At the PET-OMat-S (machine-learned potential) level, Y3Ga2Al2N7 in R3m shows a heat of formation of -0.95 eV/atom.
According to PBEsol, Y3FeInS7 in P63 has a heat of formation of -1.50 eV/atom.
According to PBEsol, Co2Ag2CuIr in C2/m has a heat of formation of 0.36 eV/atom.
According to HSE06+D3(BJ), Ta4Se3S5 in Cm (Cm atomic arrangement with 50% mixed pairs) (remark: doubtful: it includes the strain energy of another functional's geometry) has a heat of formation of -1.09 eV/atom.
According to TPSS, TiNb2Si2 in P4/mbm (remark: doubtful: it includes the strain energy of another functional's geometry) has a heat of formation of -0.82 eV/atom.
At the PET-MAD-S 1.6 (machine-learned potential) level, CuSiP2 in I-42d shows a heat of formation of -0.18 eV/atom.
At the r²SCAN+rVV10 level, Cs2CoF5 in P4/mmm shows a heat of formation of -2.69 eV/atom.
According to r²SCAN+D3(BJ), C14H10Bi4 in P-1 has a heat of formation of 0.18 eV/atom.
According to rSCAN, Cu2ZnSiS2Te2 in C2 (remark: doubtful: it includes the strain energy of another functional's geometry) has a heat of formation of -0.42 eV/atom.
At the MACE-MPA-0 (machine-learned potential) level, NaHg2GaO4 in I-42m shows a heat of formation of -1.15 eV/atom.
At the PET-OMAD-S+D3(BJ) (machine-learned potential) level, KGaTe2 in I-42d (remark: doubtful: it relaxed to a cell whose proportions differ from the given one's by over 8%) shows a heat of formation of -0.59 eV/atom.
At the PET-OMat-S (machine-learned potential) level, EuPd in Cmcm shows a heat of formation of -0.72 eV/atom.
According to PBEsol, RbFeF6 in R-3 has a heat of formation of -2.15 eV/atom.
At the PET-OMat-S (machine-learned potential) level, TaWNb2Si4P4 in I4mm shows a heat of formation of -0.55 eV/atom.
At the r2SCAN level, Cd2STe in P4/mmm shows a heat of formation of -0.45 eV/atom.
Experimentally, ZnGeAs2 (I-42d) has a formation enthalpy of -73.2 kJ/mol. According to PBEsol, ZnGeAs2 (zinc germanium diarsenide) in R3m has a heat of formation of -0.07 eV/atom.
According to r2SCAN, Li2CdGeSe2Te2 in Fmm2 has a heat of formation of -0.74 eV/atom.
According to TPSS, Al2PAs in P-3m1 (remark: doubtful: it includes the strain energy of another functional's geometry) has a heat of formation of -0.33 eV/atom.
At the HSE06 level, V2FeNi3 in P4/mmm (remark: doubtful: it includes the strain energy of another functional's geometry) shows a heat of formation of -0.13 eV/atom.
According to PBEsol, Sr2FeMoS6 in Fm-3m has a heat of formation of -0.94 eV/atom.
At the r²SCAN+D3(BJ) level, SbAsTe3 in C2/m shows a heat of formation of -0.04 eV/atom.
According to PBEsol, Sr2PdCoSi2 in P-4m2 has a heat of formation of -0.55 eV/atom.
According to N12, Ag2CuInS4 in Aem2 (remark: doubtful: it includes the strain energy of another functional's geometry) has a heat of formation of -0.11 eV/atom.
At the HSE06 level, Sc6RuSe2 in P-62m (remark: doubtful: it includes the strain energy of another functional's geometry) shows a heat of formation of -0.94 eV/atom.